DFT-PBEsol gives hafnium germanate (HfGeO4) (Pmmn, No. 59) (with the lattice vectors of HfZrO4) a mean distance to the nearest neighbour of 1.996 Å and a mean distance from the Ge site to its 4 nearest neighbours of 1.977 Å.

DFT-r2SCAN predicts that cubic perovskite BaNbO3 (Pm-3m) (+0.75% uniaxial strain along [110]) has a density of states within about 0.2 eV of the Fermi level of 0.252 states/eV per atom, an energy relative to the unstrained cell of 0.572 meV/atom and a uniaxial stress, positive in tension of 1.746 GPa.

DFT (LDA) gives MoCu (P-6m2) (on the lattice of MoIr) a calculated band gap of 0.0 eV.

DFT-PBE gives ordered Hf0.5Zr0.5N (P4/mmm, No. 123) ((001)-plane biaxial strain: +0.8%) a density of states within about 0.2 eV of the Fermi level of 0.322 states/eV per atom, a mean Fermi velocity of 9.837 10⁵ m/s, an energy relative to the unstrained cell of 2.658 meV/atom and a mean in-plane stress, positive in tension of 4.296 GPa.

DFT-PBEsol gives MnFeCo6 (P4/mmm, No. 123) (remark: doubtful) a volume of 10 Å³/atom.

DFT-r2SCAN gives ordered Ge0.375Si0.625 (Cmm2, No. 35) (+0.8% [010] uniaxial strain) a lowest optical phonon at the zone centre (negative if imaginary) of 99.39 cm⁻¹.

HSE06@PBE gives ordered MgS0.5Te0.5 (P3m1, No. 156) a calculated band gap of 2.3 eV.

HSE06@PBE predicts that ordered Mg0.25Zn0.75S0.5Se0.5 (Amm2, No. 38) has a calculated smallest direct gap of 2.833 eV.

DFT (LDA) gives ordered Ge0.5Si0.5O2 (C2, No. 5) ((001)-plane biaxial strain: +1.6%) (remark: doubtful) a hole mass (harmonic mean over directions) of 3.190 m_e.

DFT-PBEsol predicts that wurtzite gallium nitride (P63mc, No. 186) ((0001)-plane biaxial strain: +1.5%) (remark: doubtful) has a mean in-plane stress, positive in tension of 5.761 GPa.

WC gives dolomite-type MgCdC2O6 (R-3) (+5.4% shear strain between [1-100] and [0001]) a calculated band gap of 3.7 eV.

DFT-PBE gives α-bismuth ferrite ((0001)-plane biaxial strain: +1%) (remark: doubtful) a mean electron effective mass of 8.87 m_e.

DFT-PBEsol gives ilmenite-type calcium stannate (at 12 GPa) a mean electron effective mass of 0.38 m_e.

EAM (force field) gives CuAl3 (R-3m) (+1.5% biaxial strain in the (11-20) plane) an energy relative to the unstrained cell of 4.251 meV/atom and a mean in-plane stress, positive in tension of 3.146 GPa.

DFT-PBE predicts that Cs2AuMnCl6 (P-3m1, No. 164) (at 8 GPa) has a change in volume of -23.89 %.

DFT-PBEsol predicts that BaSr2Zr3O9 (P4/mmm, No. 123) (remark: doubtful) has a hole mass (harmonic mean over directions) of 1.262 m_e.